Computed values

| Formula | Space group | System | Theory | Minimum eigenvalue of the acoustic tensor at 10.5% shear strain [GPa] |
|---|---|---|---|---|
| Co | P63/mmc | in shear on (11-20) along [0001], other stresses relaxed | PBEsol | 18.7 |